{"compound": "LaYP2", "space_group": "P4/mmm, No. 123", "system": "neutral P-site vacancy (V(P)) (next to 4 La and 2 Y), relative to the pure elements, supercell of 32 atoms", "method": "LDA", "remark": "doubtful: it includes the strain energy of another functional's geometry", "defect formation energy [eV]": 3.1}
{"compound": "Nb3W2Mo", "space_group": "P4mm", "system": "neutral W vacancy (14-fold site), 24-atom cell, from the pure elements", "method": "vdW-DF3-opt1", "defect formation energy [eV]": 3.8}
{"compound": "Sc6NbO12", "space_group": "R-3, No. 148", "system": "neutral H interstitial (H(i)), relative to the pure elements, supercell of 38 atoms", "method": "TM", "remark": "doubtful: it includes the strain energy of another functional's geometry", "defect formation energy [eV]": -1.9}
{"compound": "Ge4SeTe3", "space_group": "Pm, No. 6", "system": "neutral Te-site vacancy (V(Te)) (site 2 of 2), relative to the pure elements, supercell of 32 atoms", "method": "revTPSS", "remark": "doubtful: it includes the strain energy of another functional's geometry", "defect formation energy [eV]": 1.9}
{"compound": "InGa6P3Sb4", "space_group": "Cm, No. 8", "system": "neutral interstitial In (In(i)), relative to the pure elements, supercell of 42 atoms", "method": "PBEsol", "remark": "doubtful: a label or description may not fit the structure that was computed", "defect formation energy [eV]": 1.4}
{"compound": "MgZn3O4", "space_group": "P21/m, No. 11", "system": "neutral O-site vacancy (V(O)) (next to 2 Mg and 4 Zn), relative to the pure elements, supercell of 32 atoms", "method": "PBEsol", "defect formation energy [eV]": 4.8}
{"compound": "CdHg2Zn3Se6", "space_group": "Pmm2", "system": "neutral Se vacancy (site 4 of 6), 24-atom cell, from the pure elements", "method": "PET-OMat-S (machine-learned potential)", "defect formation energy [eV]": 2.6}
{"compound": "In5GaP4Sb2", "space_group": "C222, No. 21", "system": "neutral In-site vacancy (V(In)) (site 3 of 3), relative to the pure elements, supercell of 24 atoms", "method": "HSE06", "remark": "doubtful: it includes the strain energy of another functional's geometry", "defect formation energy [eV]": 4.3}
{"compound": "Zr10NiSnSb4", "space_group": "C2, No. 5", "system": "neutral Ni on the Zr site (Ni(Zr)) (6-fold site), relative to the pure elements, supercell of 32 atoms", "method": "HSE06", "remark": "doubtful: it includes the strain energy of another functional's geometry", "defect formation energy [eV]": 1.5}
{"compound": "Zr4Ru7Ge6", "space_group": "Im-3m, No. 229", "system": "neutral Ru on the Ge site (Ru(Ge)), relative to the pure elements, supercell of 34 atoms", "method": "PBEsol", "defect formation energy [eV]": 1.8}
{"compound": "BaFeRhP2", "space_group": "I-4m2, No. 119", "system": "neutral Ba-site vacancy (V(Ba)), relative to the pure elements, supercell of 25 atoms", "method": "vdW-DF-cx", "remark": "doubtful: it includes the strain energy of another functional's geometry", "defect formation energy [eV]": 3.3}
{"compound": "Sr2Au3Ga6", "space_group": "P31m, No. 157", "system": "neutral Ga-site vacancy (V(Ga)) (3-fold site), relative to the pure elements, supercell of 33 atoms", "method": "MACE-MPA-0 (machine-learned potential)", "defect formation energy [eV]": 1.0}
{"compound": "NbWMo2", "space_group": "P4/mmm, No. 123", "system": "neutral Nb-site vacancy (V(Nb)), relative to the pure elements, supercell of 32 atoms", "method": "PBEsol", "defect formation energy [eV]": 4.6}
{"compound": "Pt7Cu5", "space_group": "Pmm2, No. 25", "system": "neutral Cu-site vacancy (V(Cu)) (next to 6 Cu and 6 Pt), Cu-rich case, periodic cell with 36 atoms", "method": "r2SCAN+SOC", "remark": "doubtful: it includes the strain energy of another functional's geometry", "defect formation energy [eV]": 1.1}
{"compound": "Zr6PtGe2", "space_group": "P31m, No. 157", "system": "neutral interstitial Pt (Pt(i)), relative to the pure elements, supercell of 27 atoms", "method": "optB88-vdW", "remark": "doubtful: it includes the strain energy of another functional's geometry", "defect formation energy [eV]": -0.2}
{"compound": "Sc3HfSn2C2", "space_group": "P3m1, No. 156", "system": "neutral Sc-site vacancy (V(Sc)) (site 3 of 3), relative to the pure elements, supercell of 32 atoms", "method": "r2SCAN", "remark": "doubtful", "defect formation energy [eV]": 5.1}
{"compound": "Pt3Ag3Te8", "space_group": "R-3m, No. 166", "system": "neutral Te on the Ag site (Te(Ag)) (6-fold site), relative to the pure elements, supercell of 28 atoms", "method": "HSE06", "remark": "doubtful: it includes the strain energy of another functional's geometry", "defect formation energy [eV]": 0.5}
{"compound": "GdCo2Si2", "space_group": "I4/mmm, No. 139", "system": "neutral N interstitial (N(i)), relative to the pure elements, supercell of 40 atoms", "method": "PET-OMat-S (machine-learned potential)", "defect formation energy [eV]": -0.5}
{"compound": "MgCd2Sn2Se5", "space_group": "Cm", "system": "neutral Sn vacancy (site 2 of 2), 30-atom cell, from the pure elements", "method": "r2SCAN", "defect formation energy [eV]": 0.4}
{"compound": "kingstonite (Rh3S4)", "space_group": "C2/m, No. 12", "system": "neutral Rh-site vacancy (V(Rh)) (site 2 of 4), S-rich case, periodic cell with 42 atoms", "method": "MACE-MPA-0 (machine-learned potential)", "defect formation energy [eV]": 0.6}
{"compound": "In5AsSb4", "space_group": "Cm, No. 8", "system": "neutral Sb-site vacancy (V(Sb)) (site 1 of 2), relative to the pure elements, supercell of 30 atoms", "method": "HSE06", "remark": "doubtful: it includes the strain energy of another functional's geometry", "defect formation energy [eV]": 2.7}
{"compound": "V2Pd2C", "space_group": "R-3m, No. 166", "system": "neutral Pd-site vacancy (v(Pd)), relative to the pure elements, supercell of 35 atoms", "method": "r2SCAN", "defect formation energy [eV]": 2.1}
{"compound": "TaWS2Se2", "space_group": "P3m1", "system": "neutral Ta vacancy, 24-atom cell, from the pure elements", "method": "TM", "remark": "doubtful: it includes the strain energy of another functional's geometry", "defect formation energy [eV]": 4.4}
{"compound": "RhPt", "space_group": "P4/nmm, No. 129", "system": "neutral Rh on the Pt site (Rh(Pt)), Rh-rich case, periodic cell with 32 atoms", "method": "HSE06", "remark": "doubtful: it includes the strain energy of another functional's geometry", "defect formation energy [eV]": 0.0}
{"compound": "Ba2Zr6O13", "space_group": "C2/m", "system": "neutral Li interstitial, 42-atom cell, from the pure elements", "method": "HSE06", "remark": "doubtful: it includes the strain energy of another functional's geometry", "defect formation energy [eV]": 0.6}
{"compound": "Mg6Ag2Ga", "space_group": "P-3m1, No. 164", "system": "neutral Mg-site vacancy (V(Mg)) (next to 4 Ag and 10 Mg), relative to the pure elements, supercell of 36 atoms", "method": "PET-MAD-S 1.6 (machine-learned potential)", "defect formation energy [eV]": 0.2}
{"compound": "Pb4Se3Te", "space_group": "C2/m, No. 12", "system": "neutral Se on the Pb site (Se(Pb)) (site 5 of 5), relative to the pure elements, supercell of 32 atoms", "method": "r2SCAN+rVV10", "defect formation energy [eV]": 2.0}
{"compound": "Ni3Cu2Al", "space_group": "P-3", "system": "neutral H interstitial, 36-atom cell, from the pure elements", "method": "PBEsol", "defect formation energy [eV]": -0.6}
{"compound": "MgHfTi2O7", "space_group": "C2, No. 5", "system": "neutral Hf on the Ti site (Hf(Ti)), relative to the pure elements, supercell of 33 atoms", "method": "r2SCAN+rVV10", "remark": "doubtful: it includes the strain energy of another functional's geometry", "defect formation energy [eV]": -0.5}
{"compound": "Fe14GaGe", "space_group": "Cmmm, No. 65", "system": "neutral Fe-site vacancy (V(Fe)) (site 2 of 6), relative to the pure elements, supercell of 32 atoms", "method": "PET-OMat-S (machine-learned potential)", "defect formation energy [eV]": 2.1}
{"compound": "WSSe", "space_group": "Pm, No. 6", "system": "neutral S-site vacancy (V(S)) (site 2 of 4), relative to the pure elements, supercell of 24 atoms", "method": "rSCAN", "remark": "doubtful: it includes the strain energy of another functional's geometry", "defect formation energy [eV]": 3.4}
{"compound": "Y8CP3S4", "space_group": "R-3m, No. 166", "system": "neutral interstitial Y (Y(i)), relative to the pure elements, supercell of 32 atoms", "method": "r2SCAN", "defect formation energy [eV]": 5.4}